According to LAK on r²SCAN geometries, a Ga atom (neighbours O at 1.83, 1.90, 1.95 and 2.05 Å; H at 1.70 Å; nearest metal Zn at 2.90 Å; 1.7 Å from the defect) at interstitial H (charge -1; as H on metal; nearest metals Ga at 1.7 Å, Zn at 1.9 Å, Ga at 2.4 Å, Ga at 2.6 Å and Ga at 3.2 Å) in amorphous phase of InGaZnO4 (3 K/ps quench) (remark: such values missed their lab check; a learned potential made the glass; usually not the lowest form at this charge) has a quadrupole coupling C_Q of ⁷¹Ga of 10.4 MHz and a field-gradient asymmetry η of 0.68.
At the PBEsol on rescaled r²SCAN geometries level, a free-standing 0.63 nm thick (100) film of Mo (Im-3m) (4 atomic layers, with 10.1 F atoms/nm² adsorbed in an ordered layer on the top face, 300 K, current along [011]) (remark: not checked against measurements) shows a ballistic conductance per width of 6.34 G₀/nm, a ballistic conductance per cross-sectional area of 0.785 ×10¹⁵ S/m², a ratio to the bulk's ballistic conductance per area of 0.636 and a ratio to the bulk's conductivity (at the same constant relaxation time) of 0.375.
According to ωB97M-V without VV10//ωB97X-D3(BJ), gaseous NsBu2 (name: di-sec-butylaminyl radical) (remark: not checked against measurements) has a mean static electronic polarizability of 16.4 Å³.
At the r²SCAN with a full core hole level, a random O atom in amorphous In-Ga-Zn-O (In:Ga:Zn = 1:3:6) (non-defective) (remark: such values missed their lab check; a learned potential made the glass) shows a scatter (1σ) of the centroid of the O K-edge absorption (over 32 sites) of 0.17 eV, a centroid of the O K-edge absorption (over 528 to 548 eV, with 1 eV broadening, calibrated to ZnO's measured peak, mean over the 4 sites where it's bonded to 2 Ga and 1 Zn) of 538.66 eV, a centroid of the O K-edge absorption (over 528 to 548 eV, with 1 eV broadening, calibrated to ZnO's measured peak, mean over the 3 sites where it's bonded to 1 Ga and 2 Zn) of 538.76 eV, a centroid of the O K-edge absorption (over 528 to 548 eV, with 1 eV broadening, calibrated to ZnO's measured peak, mean over the 5 sites where it's bonded to 1 Ga and 3 Zn) of 538.64 eV, a centroid of the O K-edge absorption (over 528 to 548 eV, with 1 eV broadening, calibrated to ZnO's measured peak, mean over the 6 sites where it's bonded to 1 In, 1 Ga and 2 Zn) of 538.54 eV and a centroid of the O K-edge absorption (over 528 to 548 eV, with 1 eV broadening, calibrated to ZnO's measured peak, mean over the 3 sites where it's bonded to 1 In and 3 Zn) of 538.73 eV.
According to harmonic transition-state theory on RPBE//rev-vdW-DF2, the reaction Ti(CH3)Cl3* → TiCl3* + CH3* on Al-terminated γ-TiAl(110) (remark: may include the slab's own magnetism) has a log10 of the backward rate constant in s⁻¹ (300 °C, per site at unit coverages) of 7.7.
At the rev-vdW-DF2 level, the TiSi(210) surface reaction SiBr2Cl2* → SiBrCl2* + Br* (Si-terminated slab, cell edges b < c < a) (remark: the saddle is mainly another motion than the bond's breaking) shows a Si-Br distance in the transition state (breaking bond) of 2.29 Å, a magnitude of the transition state's imaginary frequency (rigid slab) of 29 cm-1, a net Bader charge on the adsorbate in the transition state of -0.14 e and a zero-point correction to the forward barrier of -0.01 eV.
At the B2GP-PLYP-D3(BJ)//ωB97X-D3(BJ) level, gaseous Zr(OtBu)⁺ (triplet, cation of: (tert-butoxo)zirconium) (remark: the singlet is spin-contaminated, so the true gap is probably about twice this) shows an electronic energy of the singlet relative to the triplet of 0.21 eV.
According to PBEsol ΔSCF on r²SCAN+rVV10 geometries, an O atom (in C10H9Co2O4; bonded to C, and to Ru of the surface) of reacted dicobalt hexacarbonyl tert-butylacetylene (split into C10H9Co2O4 (on Al and Ru), 2 × CO (on Ru) and H (on Ru)) on bare RuAl(110) (coverage 1.00 per nm²) (remark: its lab check passed, but had no case like this; other products may be lower) has a core-level O 1s binding energy (from the Fermi level, calibrated to one measured line) of 531.10 eV.
According to DFT-HSE06, tin at a substitutional site neighboring the silicon self-interstitial in c-Si (charge +1, spin 1/2, about Cs symmetry, nucleus: Si with 6 Si at 2.43 to 2.77 Å and 1 Sn at 2.68 Å, part of the defect and with the most spin) (remark: this charge is never the stable one; the isotropic part lacks core polarization) has a principal ²⁹Si hyperfine value (smallest in size) of -45.2 MHz, a principal ²⁹Si hyperfine value (middle in size) of -45.3 MHz and a principal ²⁹Si hyperfine value (largest in size) of -132 MHz.
At the RPBE//r²SCAN+rVV10 level, the reaction Hf* + 4 F* + 4 Al(CH3)3(g) → Hf vacancy + Hf(CH3)4(g) + 4 AlF(CH3)2(g) at a top Hf atom (originally bonded to 6 F) on amorphous HfF4 (1.39 nm² cell) (remark: r2SCAN+rVV10 missed its lab check on which materials etch; one site of one small amorphous model) shows an overall reaction energy per atom removed of 2.03 eV.
According to DFT-HSE06, tetragonal (P42/nmc) ZrO2 co-doped with 6.25 at.% Al and 6.25 at.% V (cation basis) (zero pressure, one Zr28Al2V2O64 SQS) (remark: the same calculation in r2SCAN+rVV10 missed its lab check; the tetragonal cell is distorted, and is tetragonal only on average) has a mean static permittivity (at fixed strain) of 31.2, a lowest principal static permittivity (at fixed strain) of 20.2, a middle principal static permittivity (at fixed strain) of 34.7 and a highest principal static permittivity (at fixed strain) of 38.8.
According to ωB97M-V//ωB97X-D3(BJ), gas-phase CO elimination from Rh(CO)⁺ leaving bare Rh⁺ (remark: not checked against measurements; an atom's spin-orbit lowering may be too small) has a dissociation energy at 0 K of 1.57 eV.
According to HISS, substitutional sulfur on the silicon site in 4H-SiC (#186) (at a cubic (k) Si lattice site, total spin moment 1 μB in the +1 charge state and 0 μB in the 0 charge state) (remark: the same atoms are lower as another defect) has a mass-weighted displacement ΔQ between the charge states (+1/0) of 0.93 amu^½ Å and a largest displacement of an atom between the charge states (+1/0) of 0.10 Å.
At the RPBE//rev-vdW-DF2 level, the surface dissociation step SiH3Cl* + * → SiH2Cl* + H* on Co/Si-terminated CoSi2(110) (remark: not checked against measurements) shows a reaction energy (each species adsorbed separately) of -0.81 eV.
At the RPBE-D3//r²SCAN+rVV10 level, SiMe3(OH) adsorbed on hydroxylated monoclinic ZrO2(-111), with 4.5 bridging OH per nm² (undissociated, 0.75 molecules/nm²) (remark: not checked against measurements; at best metastable, as a reacted form is lower in r2SCAN+rVV10; a bond of the surface opens) shows an adsorption energy (negative if bound) of -1.29 eV.
At the optB88-vdW//rev-vdW-DF2 level, SiF3I adsorbed on Si/Ti-terminated C54-TiSi2(131) (axes a < b < c) (remark: the same calculation in rev-vdW-DF2 missed its lab check) shows an adsorption energy (negative if bound) of -0.96 eV and a formation energy (against HF(g), SiH4(g), HI(g) and H2(g)) of -5.56 eV.